DFT results

We ran G₀W₀@r2SCAN on Si3O6At (C2/m) and found that its computed excess of the least direct gap over the band gap by G0W0, before the exciton is 0.04 eV. When (Te2S2)(SO3F)2 (P-1) is calculated with G₀W₀@r2SCAN, the computed excess of the least direct gap over the band gap by G0W0, before the exciton is 0.00 eV.